Calculated properties

1. Ga5P3Te3 [Pmm2, No. 25]: r2SCAN+rVV10 volume 24.5 Å³ per atom
2. Sc2TeSe [R3m]: DFT-HSE06 calculated band gap 0.00 eV
3. Ir5RuW2 [Amm2, No. 38]: DFT-r2SCAN formation energy -0.37 eV per atom
4. TaCuBaSe4 [P2_1/m, No. 11]: r2SCAN+rVV10 hole mass (along b) 0.45 m_e, hole mass (at 3° from a) 1.7 m_e, hole mass (at 3° from the normal to the ab plane) 3.4 m_e
5. Ru5Sc2GeB2 [P4/mbm, No. 127], 99Ru Mössbauer parameters: DFT-r2SCAN mean isomer shift against Ru metal -0.27 mm/s
6. C18H16N2S2 [P2_1/c, No. 14]: r2SCAN+rVV10 distance to the next valence band 0.00 eV
7. Ni4LaCaGe2 [P-6m2, No. 187]: DFT-r2SCAN states at the Fermi level per eV per atom of its element (Ca 3d) 0.24, states at the Fermi level per eV per atom of its element (La 5d) 0.70, states at the Fermi level per eV per atom of its element (La 4f) 0.060, states at the Fermi level per eV per atom of its element (Ni 3d) 0.55, states at the Fermi level per eV per atom of its element (Ge 4s) 0.023, states at the Fermi level per eV per atom of its element (Ge 4p) 0.41
8. Sn3MgBa4O12 [Im-3m, No. 229]: DFT-r2SCAN wavelength (dip in reflectance) 700 nm, reflectance (dip in reflectance) 2 %
9. SrZnO2 (strontium zincate) [Pna2_1, No. 33]: DFT-r2SCAN shear modulus 18.3 GPa, Young's modulus 51.5 GPa, Poisson ratio 0.41, density 4.90 g/cm³, hydrostatic bulk modulus 90.7 GPa, universal anisotropy index 0.93
10. Ti2AsSe6 [C2/m, No. 12]: r2SCAN+rVV10 elastic constant (C11) 46.9 GPa, elastic constant (C12) 23.2 GPa, elastic constant (C13) 35.4 GPa, elastic constant (C22) 106 GPa, elastic constant (C23) 25.8 GPa, elastic constant (C33) 59.5 GPa
11. Ag3NiY2 [Pmm2, No. 25]: DFT-r2SCAN formation energy -0.22 eV per atom
12. OsPbO3 [Fd-3m, No. 227]: DFT-r2SCAN net magnetic moment 0.00 μB per atom
13. Zr2PdGa8 [P4/mmm]: DFT-r2SCAN elastic constant (C11) 161 GPa, elastic constant (C12) 62.9 GPa, elastic constant (C13) 85.4 GPa, elastic constant (C33) 169 GPa, elastic constant (C44) 43.2 GPa, elastic constant (C66) 34.9 GPa
14. Au5GeBi [P4/mmm, No. 123]: DFT-r2SCAN reflectance (450 nm) 62 %, reflectance (550 nm) 65 %, reflectance (633 nm) 65 %, reflectance (650 nm) 66 %
15. CsLuMo2O8 [P-3m1]: DFT-r2SCAN energy above hull 8 meV/atom, cohesive energy 5.87 eV/atom, density 4.17 g/cm³
16. YScAgAu [F-43m]: DFT-r2SCAN mean Bader basin volume (Y) 15.3 Å³, mean Bader basin volume (Sc) 12.4 Å³, mean Bader basin volume (Ag) 26.7 Å³, mean Bader basin volume (Au) 31.6 Å³
17. C9H15ClN2O3 [P2_1, No. 4]: r2SCAN+rVV10 energy above hull 122 meV/atom, cohesive energy 4.54 eV/atom, density 1.40 g/cm³
18. C4H5CdN2O4P [P2_1/c, No. 14]: r2SCAN+rVV10 electron mass within layers 4.2 m_e, electron density of states mass 4.6 m_e, effective density of conduction states at 300 K 2.5e+20 per cm³, distance to the next conduction band 0.04 eV, hole mass 2.7 m_e, hole mass within layers 3.7 m_e
19. SrSc4Al5 [P4/mmm]: DFT-r2SCAN interband ε2 (0.5 eV) 30, interband ε2 (0.75 eV) 24, interband ε2 (1 eV) 27, interband ε2 (1.25 eV) 26, interband ε2 (1.5 eV) 35, interband ε2 (2 eV) 25
20. Mn4LaSr3O12 [P-42m, No. 111]: r2SCAN+U mean Bader basin volume (Sr) 14.9 Å³, mean Bader basin volume (La) 16.8 Å³, mean Bader basin volume (Mn) 6.7 Å³, mean Bader basin volume (O) 11.5 Å³
21. Pt3RuCa2Si4 [P-4m2, No. 115]: DFT-r2SCAN volume 17.1 Å³ per atom
22. ordered Hf2.5Zr1.5N [Ibam, No. 72]: DFT-r2SCAN cohesive energy with spin-orbit coupling 6.37 eV/atom
23. AlAgMgBa [R3m, No. 160]: DFT-r2SCAN unscreened plasma energy of free electrons 3.45 eV, least unscreened plasma energy over polarisations 2.39 eV, lowest plasmon 8.76 eV, plasmonic quality −ε1/ε2 at 633 nm 0.65, sunlight absorbed by an opaque piece 43 %, daylight through a 10 nm film 49 %
24. YScRuRh [F-43m]: DFT-r2SCAN plasma frequency 5.90 eV, rms Fermi velocity 7.32 ×10⁵ m/s, resistivity times mean free path 10.6 ×10⁻¹⁶ Ω m²
25. GaRhRuMn [F-43m, No. 216]: DFT-r2SCAN unscreened plasma energy of free electrons 3.52 eV, lowest plasmon 17.09 eV, sunlight absorbed by an opaque piece 44 %, daylight through a 10 nm film 20 %, mean interband ε2 from 800 to 2500 nm 33
26. W3Nb [Fm-3m, No. 225]: DFT-r2SCAN states at Fermi level with spin-orbit coupling 0.43 per eV per atom, cohesive energy with spin-orbit coupling 7.34 eV/atom
27. Y2O2Te (yttrium oxytelluride) [I4/mmm, No. 139]: DFT-r2SCAN gap slope with pressure 11.8 meV/GPa, calculated gap slope with log volume -0.99 eV, calculated least direct gap slope with log volume -2.05 eV, hydrostatic bulk modulus 84.3 GPa
28. Fe2LaGeSi [I4mm, No. 107]: DFT-r2SCAN volume 17.7 Å³ per atom
29. MnRaS3 [P6_3/mmc, No. 194]: DFT-r2SCAN mean Bader basin volume (Ra) 29.7 Å³, mean Bader basin volume (Mn) 8.9 Å³, mean Bader basin volume (S) 26.0 Å³
30. NaPaNpSe4 [Imma]: r2SCAN+rVV10 field gradient Vzz (Na) -0.088 ×10²¹ V/m², field gradient's asymmetry (Na) 0.40, quadrupole coupling size (Na) 0.221 MHz, highest NQR line (Na) 0.114 MHz
31. Fe4OF7 [P21]: r2SCAN+U mean Bader basin volume (Fe) 9.3 Å³, mean Bader basin volume (O) 14.3 Å³, mean Bader basin volume (F) 13.1 Å³
32. PtRh3La4 [Pmm2, No. 25]: DFT-r2SCAN plasma frequency 3.58 eV, rms Fermi velocity 5.33 ×10⁵ m/s, resistivity times mean free path 21.5 ×10⁻¹⁶ Ω m², lowest plasma frequency 3.40 eV, highest plasma frequency 3.85 eV, resistivity times mean free path along best axis 19.0 ×10⁻¹⁶ Ω m²